Simulation summary

DD-r2SCAN gives mercury on the silicon site ($\mathrm{Hg_{Si}}$) in β-Si$_3$N$_4$ (P6$_3$/m) (net spin 2 μB at charge 0 and 1 μB at charge -1) a (-/0) thermodynamic transition level above the valence band edge of 1.42 eV and a (-/0) thermodynamic transition level below the conduction band edge of 5.53 eV.
DFT-HSE06 gives interstitial Ni in ZrO2 (P42/nmc) (remark: a lower state may be missing; less sure for a partly filled d or f shell; the host's gap may be too narrow; this method missed its lab check) a (+/2+) thermodynamic transition level above the valence band edge of 3.66 eV, a (+/2+) thermodynamic transition level below the conduction band edge of 2.08 eV, a (0/+) thermodynamic transition level above the valence band edge of 4.90 eV and a (0/+) thermodynamic transition level below the conduction band edge of 0.83 eV.
DFT-HSE06 predicts that Ir on Ga's site in InGaZnO4 (P2/m) (with its cations ordered, net spin 1 μB at charge +1 and 2 μB at charge 0) has a (0/+) thermodynamic transition level above the valence band edge of 2.20 eV and a (0/+) thermodynamic transition level below the conduction band edge of 0.82 eV.
DD-RSH-CAM gives nickel on the gallium site ($\mathrm{Ni_{Ga}}$) in zincblende GaAs (F$\bar{4}$3m) (remark: spin-orbit coupling matters here, and is left out; may be too deep; less sure for a partly filled d or f shell; this method missed its lab check) a (-/0) thermodynamic transition level above the valence band edge of 0.32 eV and a (-/0) thermodynamic transition level below the conduction band edge of 1.25 eV. In the lab, GaAs (F-43m) shows a defect level above the valence band of 0.35 eV (for Ni, acceptor, Ga site) and a defect level above the valence band of 0.2 eV (for Ni, acceptor).
rev-vdW-DF2 predicts that Bi substitutional at the S site of freestanding single-layer 1T-SnS$_2$ (remark: the same atoms are lower as another defect; such values missed their lab check) has a (+/2+) thermodynamic transition level above the valence band edge of -0.57 eV, a (+/2+) thermodynamic transition level below the conduction band edge of 2.05 eV and a CTL (+2/+1) w.r.t. vacuum of -7.51 eV.
DFT-HSE06 predicts that Cu_int inside the layer in free-standing InSe monolayer (remark: depends on the cell's size; the same atoms are lower as another defect; a charge is only barely stable; such values missed their lab check) has a (-/0) thermodynamic transition level above the valence band edge of 2.19 eV, a (-/0) thermodynamic transition level below the conduction band edge of 0.08 eV and a CTL (0/-1) w.r.t. vacuum of -4.25 eV.
r2SCAN with HSE06 band edges gives iridium on the titanium site ($\mathrm{Ir_{Ti}}$) in rutile TiO$_2$ (remark: spin-orbit coupling matters here, and is left out; less sure for a partly filled d or f shell; the host's gap is unsure) a (-/0) thermodynamic transition level above the valence band edge of 1.83 eV and a (-/0) thermodynamic transition level below the conduction band edge of 1.55 eV.
DFT-HSE06 gives niobium on the aluminum site ($\mathrm{Nb_{Al}}$) in wurtzite AlN (remark: less sure for a partly filled d or f shell; a charge may not be stable; the host's gap may be too narrow) a (2-/-) thermodynamic transition level above the valence band edge of 5.55 eV and a (2-/-) thermodynamic transition level below the conduction band edge of 0.05 eV.
DD-RSH-CAM gives molybdenum on the boron site ($\mathrm{Mo_{B}}$) in c-BN (remark: less sure for a partly filled d or f shell) a (+/2+) thermodynamic transition level above the valence band edge of 0.84 eV, a (+/2+) thermodynamic transition level below the conduction band edge of 5.70 eV, a (0/+) thermodynamic transition level above the valence band edge of 4.21 eV, a (0/+) thermodynamic transition level below the conduction band edge of 2.34 eV, a (-/0) thermodynamic transition level above the valence band edge of 5.82 eV and a (-/0) thermodynamic transition level below the conduction band edge of 0.72 eV.
dielectric-dependent range-separated hybrid r2SCAN gives a vacancy of Se in free-standing monolayer SnSe (puckered) (remark: one charge is never the lowest in HSE06 (negative U); an unsure charge correction; such values missed their lab check) a (2-/-) thermodynamic transition level above the valence band edge of 1.29 eV, a (2-/-) thermodynamic transition level below the conduction band edge of 0.90 eV and a CTL (-1/-2) w.r.t. vacuum of -3.79 eV.
HISS gives selenium on the oxygen site ($\mathrm{Se_{O}}$) in alpha-quartz SiO$_2$ (P3$_2$21) (net spin 1 μB at charge -1 and 0 μB at charge -2, in a metastable form at charge -2) (remark: one charge is never the lowest (negative U); it has rearranged away from the named sites; this method missed its lab check) a (2-/-) thermodynamic transition level above the valence band edge of 8.35 eV and a (2-/-) thermodynamic transition level below the conduction band edge of 0.62 eV.
DD-r2SCAN predicts that manganese on the zinc site ($\mathrm{Mn_{Zn}}$) in zincite (ZnO) (net spin 3 μB at charge +2 and 4 μB at charge +1) has a (+/2+) thermodynamic transition level above the valence band edge of 0.41 eV and a (+/2+) thermodynamic transition level below the conduction band edge of 2.94 eV.
r2SCAN+rVV10 gives Al adatom on a freestanding GaSe monolayer (remark: one charge is never the lowest in HSE06 (negative U); such values missed their lab check) a (0/+) thermodynamic transition level above the valence band edge of 1.88 eV, a (0/+) thermodynamic transition level below the conduction band edge of 0.71 eV, a CTL (+1/0) w.r.t. vacuum of -4.20 eV, a (-/0) thermodynamic transition level above the valence band edge of 1.98 eV, a (-/0) thermodynamic transition level below the conduction band edge of 0.61 eV and a CTL (0/-1) w.r.t. vacuum of -4.10 eV.
DFT-HSE06 gives the nitrogen-on-oxygen substitutional defect in Ga$_2$O$_3$ (amorphous) (at an O site originally bonded to Ga at 1.81 Å, Ga at 1.89 Å, Ga at 1.90 Å) (remark: a learned potential made the glass; not checked against measurements, and a related check on crystals missed; one site in one model) a (-/+) thermodynamic transition level above the valence band edge of 2.30 eV.
dielectric-dependent range-separated hybrid r2SCAN gives interstitial Te inside the layer in free-standing monolayer 2H-MoTe2 (remark: the same atoms are lower as another defect; such values missed their lab check) a (0/+) thermodynamic transition level above the valence band edge of 0.66 eV, a (0/+) thermodynamic transition level below the conduction band edge of 1.25 eV, a CTL (+1/0) w.r.t. vacuum of -4.74 eV, a (-/0) thermodynamic transition level above the valence band edge of 1.52 eV, a (-/0) thermodynamic transition level below the conduction band edge of 0.39 eV and a CTL (0/-1) w.r.t. vacuum of -3.88 eV.
DFT-r2SCAN gives amorphous indium gallium zinc oxide (In:Ga:Zn = 4:2:3 in atomic ratio) with interstitial oxygen (at a site where it rests at charge 0 as a peroxide ion, with O bonded to Zn at 1.91 Å, Zn at 2.05 Å, and O bonded to In at 2.13 Å, In at 2.28 Å, In at 2.52 Å) (remark: a learned potential made the glass; not checked against measurements, and a related check on crystals missed; one site in one model) a (2-/0) thermodynamic transition level above the valence band edge of 0.75 eV.
DFT-HSE06 gives interstitial titanium ($\mathrm{Ti_{i}}$) in c-Si (remark: a lower state may be missing; less sure for a partly filled d or f shell; this method missed its lab check) a (0/+) thermodynamic transition level above the valence band edge of 0.96 eV and a (0/+) thermodynamic transition level below the conduction band edge of 0.18 eV. Measurements on Si (Fd-3m) find a defect level above the valence band of 0.89 eV (for Ti, donor (0/+), interstitial) and a defect level below the conduction band of 0.28 eV (for Ti, single donor, interstitial).
r2SCAN with HSE06 band edges gives Er on C's site in 4H-SiC (on the 2a site with 4 Si neighbours at a mean 1.89 Å) (remark: a charge may not be stable; an unsure finite-size correction; the host's gap may be too narrow; this method missed its lab check; 4f levels left out) a (4+/5+) thermodynamic transition level above the valence band edge of 0.04 eV and a (4+/5+) thermodynamic transition level below the conduction band edge of 3.10 eV.
DD-RSH-CAM gives Se on Ge's site in zinc-blende GeSi (F-43m) a (+/2+) thermodynamic transition level above the valence band edge of 0.35 eV, a (+/2+) thermodynamic transition level below the conduction band edge of 0.65 eV, a (0/+) thermodynamic transition level above the valence band edge of 0.69 eV and a (0/+) thermodynamic transition level below the conduction band edge of 0.32 eV.
DFT-HSE06 gives sodium on the indium site ($\mathrm{Na_{In}}$) in zincblende InP (in its lowest form at each charge) a (2-/-) thermodynamic transition level above the valence band edge of 0.52 eV, a pressure derivative of the (-1/-2) level position above the valence-band maximum of -4 meV/GPa and a rate of change with pressure of E$_C$ − E$_T$ for the (-1/-2) level of 92 meV/GPa.
DFT-HSE06 gives an adatom of Al on free-standing monolayer phosphorene (remark: such values missed their lab check) a (0/+) thermodynamic transition level above the valence band edge of 0.94 eV, a (0/+) thermodynamic transition level below the conduction band edge of 0.65 eV, a CTL (+1/0) w.r.t. vacuum of -4.52 eV, a (-/0) thermodynamic transition level above the valence band edge of 1.42 eV, a (-/0) thermodynamic transition level below the conduction band edge of 0.18 eV and a CTL (0/-1) w.r.t. vacuum of -4.04 eV.
HISS predicts that a silicon vacancy defect ($\mathrm{v_{Si}}$) in HfSiO$_4$ (I4$_1$/amd) (net spin 2 μB at charge -2 and 1 μB at charge -3) (remark: one charge is never the lowest (negative U); the spin is unsure; this method missed its lab check) has a (3-/2-) thermodynamic transition level above the valence band edge of 3.48 eV and a (3-/2-) thermodynamic transition level below the conduction band edge of 4.73 eV.
r2SCAN+rVV10 with HSE06 band edges + a hydrogenic model with r2SCAN's band mass predicts that H on O's site in α-SnO (P4/nmm) (remark: an unsure finite-size correction; this method missed its lab check) has a (0/+) thermodynamic transition level above the valence band edge of 0.26 eV and a (0/+) thermodynamic transition level below the conduction band edge of 0.01 eV.
rev-vdW-DF2 gives Sn substitutional at the Hf site of freestanding single-layer 1T-HfS$_2$ (remark: such values missed their lab check) a (0/2+) thermodynamic transition level above the valence band edge of -0.79 eV, a (0/2+) thermodynamic transition level below the conduction band edge of 2.01 eV, a CTL (+2/0) w.r.t. vacuum of -7.31 eV, a (-/0) thermodynamic transition level above the valence band edge of 1.06 eV, a (-/0) thermodynamic transition level below the conduction band edge of 0.16 eV and a CTL (0/-1) w.r.t. vacuum of -5.46 eV.